First-principles data

DFT-r2SCAN gives Ti4Lu2O11 (space group C2/c) an average electron effective mass of 5.20 m₀.